Calculated properties

| Formula | Symmetry | Functional | Remark | Result |
|---|---|---|---|---|
| Sr2PtAuGa12 | I4/mmm | PBEsol | - | average DOS within approximately ±0.4 eV of the Fermi level 0.281 states/eV per atom; G_VRH 27.95 GPa; VRH Young's modulus 74.33 GPa; elastic stiffness constant C11 100.7 GPa; elastic stiffness constant C12 52.21 GPa; elastic stiffness constant C13 59.10 GPa |
| orthorhombic NiCN2 (nickel carbodiimide) | Cmcm | PBEsol+DMFT | - | maximum long-time d-shell magnetic moment in the paramagnetic phase 1.698 Bohr magnetons; max. d-shell μ_inst 1.788 Bohr magnetons |
| monoclinic Pd2PtZn2O8 | C2/m | HSE06 | - | theoretical electronic band gap 2.48 eV |
| monoclinic Ca3MgSi6 | Pm | MACE-MPA-0 (machine-learned potential) | doubtful: it relaxed to a cell whose proportions differ from the given one's by over 8%; without LO-TO splitting | top zone-centre optical mode 409 1/cm |